Calculated properties

Calculations on a Ta₂NbSi₆(001) slab (C222, No. 21) (thickness t = 6.6 Å) with SevenNet-0 (machine-learned potential) yield a surface formation energy of 1.6 J/m^2.
With r2SCAN meta-GGA, we obtain for an ordered Ta₀.₅Nb₀.₅As₂(010) slab (Cm, No. 8) (thickness t = 6.7 Å) (remark: doubtful) a workfunction of 4.6 eV.
With DFT (PBE), we obtain for In2AlGa5O12 (P1) a hole eff. mass (directional harmonic avg.) of 3.485 m₀ and a mixing energy relative to InGa₃O₆ and InAl₃O₆ in the Cm structure of 2.363 meV/atom.
With DFT (PBEsol), we obtain for Pb₇S₅Te₂ (P-1, No. 2) a theoretical width of the largest electronic gap close to EF of 0.219 eV and a theoretical gap between the highest occupied and lowest unoccupied levels of 0.219 eV.
Calculations on V_Ag⁰ in AgCu₂Sn (P2₁/m, No. 11) (cell size N_atoms = 32) with r2SCAN meta-GGA yield a mean outward NN displacement Δr around the defect of -0.050 Å and a maximum host-atom displacement of 0.188 Å.
Calculations on Mg_Ag in LiAgCl₂ (R3m, No. 160) (14.3% Mg substitution) with DFT (PBEsol) yield an a-axis lattice constant of 3.966 Å, a lattice parameter c of 19.90 Å, an average nearest-neighbor distance at the 4-coordinate dopant site of 2.360 Å and a lattice volume change on a per-atom basis of -0.491 %.
Calculations on InGa₂N₃ (Cmc2₁, No. 36) with r2SCAN+D3(BJ) yield a hole eff. mass (directional harmonic avg.) of 0.377 m₀ and a highest Γ-point phonon frequency of the simulation cell of 677.2 cm^-1.
With DFT (PBEsol), we obtain for LiMg₇ (P-6m2, No. 187) (+0.5% biaxial strain in the (0001) plane) an a-axis lattice constant of 6.373 Å and a lattice parameter c of 5.049 Å.
With DFT (PBE), we obtain for a TaReSi₄(100) slab (C2/m, No. 12) (thickness t = 11.9 Å) an average nearest-neighbor distance ⟨dNN⟩ of 2.528 Å, a slab thickness between the outermost nuclei of 10.86 Å and a shortest interatomic distance of 2.414 Å.
With DFT (PBE), we obtain for CuO (P4₂/mmc, No. 131) an a-axis lattice constant of 2.944 Å and a lattice parameter c of 5.160 Å.
Calculations on an ordered Cd₀.₇₅Hg₀.₂₅S₀.₅Se₀.₅(010) slab (Cm, No. 8) (thickness t = 10.8 Å) with GLLB-SC yield a theoretical bandgap of 2.2 eV.
Calculations on the (001) surface of TiO₂(B) (C2/m, No. 12) (thickness t = 12.5 Å) with r2SCAN meta-GGA yield a surface formation energy of 0.6 J/m^2. In experiments on TiO2 (rutile, P42/mnm), the mean surface energy is 2.2 J/m² (surface enthalpy).